First-principles data

Task: estimate the LDA result for Al_{i}[0] in Zr2AlC MAX phase (cell size N_atoms = 32).
Answer: electronic DOS in a window of about ±0.4 eV centered on the Fermi energy 0.353 states/eV per atom